Calculated properties

Crystal  Space group  System  Theory  ER of the wire-grid polarizer (WGP) at 193 nm [dB]  Pass-axis transmittance of the wire grid at 193 nm [%]
calcium silver iodide Ca3Ag4I10  C2/m  -  Meep, on r²SCAN with the gap of HSE06  51.3  28
K2TlY2ScS6  C2/m  gap: HSE06, wavelength: 193, period: 100, width: 30, height: 150  Meep, on r²SCAN with the gap of HSE06  26.7  28